Calculated properties

K₂NHS₂O₆ [C2/c] / r²SCAN shifted to the HSE06 gap / direct-transition absorption onset at α = 1 × 10⁴ cm⁻¹ 8.46 eV / theoretical absorption onset energy minus bandgap 1.30 eV / direct-transition absorption onset at α = 10 × 10⁴ cm⁻¹ 8.95 eV / absorption coefficient at 589 nm from direct transitions 0.00 per μm / ideal solar cell efficiency η (thickness L = 0.5 μm, direct absorption) 0.0 %
Sr5Ga2 [C2/c] / r2SCAN meta-GGA / resistivity–mean free path product along the worst axis 103 ×10⁻¹⁶ Ω m² / transport spin polarization 71 %
Y₂SnSe₄ [Fd3̄m] / r²SCAN+rVV10 / number of 4d electrons per yttrium atom in filled states 1.7 / number of 5s electrons per tin atom in filled states 1.9 / occupied Sn 5s band centre relative to the VBM -5.81 eV / number of 5p electrons per tin atom in filled states 1.6 / number of 4p electrons per selenium atom in filled states 4.7 / occupied Se 4p band centre relative to the VBM -2.78 eV
UNp2F11 [Ibam] / r²SCAN+U / magnetization 0.42 T / spin polarisation at the Fermi level 100 %